disodium peroxide in P6̄m2, No. 187 / DFT (PBEsol) (remark: doubtful: two programs disagree under PBEsol) / birefringence (extraordinary less ordinary index) 0.121